Simulation summary

With PET-OMAD-S (machine-learned potential), we obtain for the (110) tetragonal Sc₄HfRu surface (No. 123) (6.8 Å film) an E_surf of 1.37 J/m^2.